When trigonal MnSnTeO₆ (#150) is calculated with r²SCAN+U, the band gap pressure coefficient is -2.6 meV/GPa, the calculated V(dE_g/dV) is 0.39 eV, the calculated direct-gap volume deformation potential aV is 0.39 eV, the logarithmic derivative of the magnetic moment with respect to volume is 0.05 and the bulk modulus of elasticity is 150 GPa.

When monoclinic FrCr₅Te₈ (#12) is calculated with r²SCAN+rVV10, the Cr–Te nearest-neighbor distance is 2.69 angstrom and the Fr–Te nearest-neighbor distance is 3.88 angstrom.

When tetragonal SrEuMnO₄ (#107) is calculated with r²SCAN+U, the net spin moment is 0.43 μB/atom.

We ran r2SCAN on tetragonal SrMg₃Ir (#129) and found that its L* (CIELAB colour) is 72, its CIELAB a* is -1, its b* is -3 and its chroma (C*ab) is 3.

We ran r2SCAN on tetragonal Sc₂PtIn₈ (#123) and found that its R at λ = 450 nm is 61 %, its R at λ = 550 nm is 63 %, its R at λ = 633 nm is 65 % and its R at λ = 650 nm is 65 %.

We ran r2SCAN on cubic CaPdAg₄ (#216) and found that its g(EF) is 0.26 per eV per atom.

When Hg2IrBr8 (C2/m) is calculated with r²SCAN+rVV10, the 5d-projected electron count per Hg site in the occupied bands is 10, the barycentre of the filled part of the Hg 5d band referenced to the valence band edge Ev is -5.78 eV, the 5d-projected electron count per Ir site in the occupied bands is 7.4, the barycentre of the filled part of the Ir 5d band referenced to the valence band edge Ev is -2.87 eV, the 4p-projected electron count per Br site in the occupied bands is 5.3 and the barycentre of the filled part of the Br 4p band referenced to the valence band edge Ev is -2.13 eV.

When monoclinic CsAs₃O₈ (#15) is calculated with r2SCAN, the bulk modulus is 67 GPa.

When cubic Mo₂Cr₂₁C₆ (#225) is calculated with r2SCAN, the Mo 4d partial density of states at the Fermi level per eV per Mo atom is 0.42, the Cr 3d partial density of states at the Fermi level per eV per Cr atom is 0.79 and the C 2p partial density of states at the Fermi level per eV per C atom is 0.065.

We ran r2SCAN on triclinic SrFeN₂ (#2) and found that its Pugh ratio (K/G) is 3.19, its speed of longitudinal sound waves is 4.84 km s⁻¹, its transverse sound velocity is 2.28 km s⁻¹, its average acoustic velocity is 2.56 km s⁻¹, its TD is 314 K and its glass limit of κ_lat is 0.88 W m⁻¹ K⁻¹.

We ran r²SCAN+rVV10 on monoclinic RbTl₂TaI₈ (#10) and found that its mean net atomic charge of Rb from Bader analysis is 0.84 e, its mean net atomic charge of Tl from Bader analysis is 0.57 e, its mean net atomic charge of Ta from Bader analysis is 1.88 e and its mean net atomic charge of I from Bader analysis is -0.48 e.

When Rb3Ce(AsO4)2 (P-3m1) is calculated with r²SCAN+U, the depth of the other spin channel's band edge below the valence band maximum is 2.50 eV and the spin splitting between the conduction band edges is 0.13 eV.